First-principles data

In6Se5S [Cm, No. 8] by DFT (LDA) -> calculated VBM–CBM gap 0.2 eV
ordered Ga0.75Al0.25N [Cm, No. 8], -1% isotropic strain within the (010) plane by HSE06@PBE -> calculated VBM–CBM gap 3.6 eV; vs observed: Ga0.75Al0.25N (alloy): optical gap 4.2 eV (film, nanostructure, 10 K, approximate absorption edge, waveguide layer in GaN quantum dot heterostructure, photoluminescence excitation)
Na3SbS4 [I-43m], +2.25% shear strain between [001] and [110] by DFT (LDA) -> calculated VBM–CBM gap 1.7 eV
Nb4Te3 [R-3m, No. 166], fixed Bi4Te3 cell by optB88-vdW -> calculated VBM–CBM gap 0.0 eV